* Zn4SeS3 in P-43m, Mo on Zn's site, an ordered alloy: DFT (r2SCAN) Q_Bader(Mo), q = +2 1.47 e, Q_Bader(Mo), q = +1 1.32 e, Q_Bader(Mo), q = 0 1.09 e, Q_Bader(Mo), q = -1 0.77 e
* ordered Mg0.5Zn0.5Se in P-4m2, #115, Mo(Mg) defect, atomically ordered alloy: r²SCAN+rVV10 Q_Bader(Mo), q = +2 1.30 e, Q_Bader(Mo), q = +1 1.17 e, Q_Bader(Mo), q = -1 0.66 e